DFT results

(100)-oriented AlIn$_{2}$ScN$_{4}$ surface (space group I-4, No. 82), thickness t = 7.2 Å
functional: r²SCAN
surface energy σ: 3.1 J m⁻²

NaLiZnTe2 (space group P3m1), (11-20) surface, 11.0 Å film
functional: r²SCAN
surface energy σ: 0.3 J m⁻²

(10-11)-oriented Pd$_{4}$W surface (space group R-3m, No. 166), thickness t = 4.8 Å
functional: PET-MAD-S 1.6 (machine-learned potential)
surface energy σ: 1.9 J m⁻²

(100)-oriented SnSc$_{3}$O surface (space group P4/mbm, No. 127), thickness t = 6.2 Å
functional: r²SCAN
surface energy σ: 1.3 J m⁻²

HfAu5 (space group C2/m), (100) surface, 13.2 Å film
functional: BEEF-vdW
remark: doubtful: it includes the strain energy of another functional's geometry
surface energy σ: 0.9 J m⁻²

(10-10)-oriented CuAu$_{5}$ surface (space group P-62m, No. 189), thickness t = 4.2 Å
functional: GGA-PBEsol
surface energy σ: 1.3 J m⁻²

MgTiN2 (space group R-3m), (11-20) surface, 10.5 Å film
functional: HISS
remark: doubtful: it includes the strain energy of another functional's geometry
surface energy σ: 2.8 J m⁻²

(110)-oriented eta-trimanganese dinitride surface (space group I4/mmm, No. 139), thickness t = 5.9 Å
functional: GGA-PBEsol
remark: not the ground state
surface energy σ: 1.1 J m⁻²